DFT results

According to PET-OMat-S (machine-learned potential), Rh2Co3CuNi2 (space group Fmm2) has a polycrystalline shear modulus in the Voigt-Reuss-Hill approximation of 79.83 GPa, a Hill-averaged Young's modulus of 208.7 GPa, a highest Γ-point phonon frequency of the simulation cell of 297.6 cm^-1 and a ΔE_mix vs. Pmm2 RhCo₂Ni and Pmm2 RhCu₂Ni of 43.55 meV atom⁻¹.
At the DFT (PBEsol) level, the (001) surface plane of ruthenium aluminide (RuAl) (space group P2₁3) (4.8 Å film) (remark: doubtful: it includes the strain energy of another functional's geometry) shows a surface formation energy of 2.2 J/m^2.
According to DFT (PBEsol), the (100) surface of In3Al2As5 (space group Imm2) (6.3 Å film) has a surface formation energy of 0.7 J/m^2.
According to DFT (PBEsol), a two-dimensional (2D) nanosheet of Ta₂ZrHfSe₈ (remark: doubtful: it includes the strain energy of another functional's geometry) has a mixing energy relative to isostructural HfTaSe₄ and ZrTaSe₄ sheets of 0.044 meV atom⁻¹.
At the DFT (PBEsol) level, the (010) surface of Fe2Ni (space group Immm) (5.1 Å film) shows a surface formation energy of 2.7 J/m^2.
According to r2SCAN meta-GGA, ordered AlP₀.₅As₀.₅ (11-20) (space group R3m) (9.9 Å film) (remark: doubtful: it includes the strain energy of another functional's geometry) has a surface formation energy of 0.9 J/m^2.
According to DFT (PBEsol), Al₄Ag (10-11) (space group R-3m) (10.0 Å film) has a WF of 4.3 eV.
At the DFT-LDA level, ordered Sn₀.₁₂₅Si₀.₃₇₅Ge₀.₅ (space group R3m) shows a lattice parameter a of 3.984 Å and a cell length c of 39.21 Å.
According to DFT (PBEsol), MnCoN₂ (11-20) (space group R3m) (4.5 Å film) (remark: doubtful) has a computed band gap of 0.0 eV.
According to DFT (PBE), ScInN2 (space group C2/m) has a lattice parameter a of 16.88 Å, a length of lattice vector b of 3.259 Å and a cell length c of 5.647 Å.
At the DFT (PBE) level, TiZrSiGe (100) (space group P2₁/m) (9.7 Å film) shows a WF of 3.9 eV.
According to DFT (PBEsol), fcc copper (110) (5.0 Å film) has a density of states N(E) averaged over approximately EF ± 0.2 eV of 0.354 states/eV per atom.
At the DFT (PBE) level, the (100) surface of CoNiCu (space group C2/m) (6.1 Å film) shows a WF of 5.2 eV.
According to DFT (PBEsol), Ruddlesden–Popper V₂Sr₃O₇ (space group I4/mmm) (remark: doubtful: the average over energy may be far from the value at the Fermi level itself, and can even change the other way) has a density of states N(E) averaged over approximately EF ± 0.4 eV of 0.302 states/eV per atom.
According to r2SCAN+D3(BJ), ordered Mo₀.₅W₀.₅S₃ (space group P4cc) has a volume of 24 Å^3/atom.
At the DFT (PBE) level, B₂NP (space group P3m1) shows a shear sound speed (polycrystalline) of 7.700 km s⁻¹ and a Debye temperature derived from elastic moduli of 1219 K.